Calculated properties

At the r2SCAN meta-GGA level, the Ag-Zn-In compound Ag3Zn4In in Pmma, no. 51 shows a smallest zinc–zinc separation d_min of 2.72 Å, an Ag–Zn nearest-neighbor distance of 2.77 Å and a Zn–In nearest-neighbor distance of 2.88 Å. At the r2SCAN meta-GGA level, silver tantalum molybdenum oxide (AgTaMoO6) in P-31c, no. 163 shows a Mo–O nearest-neighbor distance of 1.92 Å, a Ta–O nearest-neighbor distance of 1.99 Å and an Ag–O nearest-neighbor distance of 2.43 Å.